With MACE-MPA-0 (machine-learned potential), we obtain for Ta$_{8}$Ni intermetallic in I4/mmm a formation energy from the elements of -0.03 eV/atom.